AgInTe3Zr(010) slab [P2_1/m], 6.1 Å thick film by HSE06 hybrid DFT (remark: doubtful: it includes the strain energy of another functional's geometry) => surface energy 0.39 J/m2
Ca2InZn3(010) slab [Cm], 9.1 Å thick film by HSEsol (remark: doubtful: it includes the strain energy of another functional's geometry) => surface energy 1.00 J/m2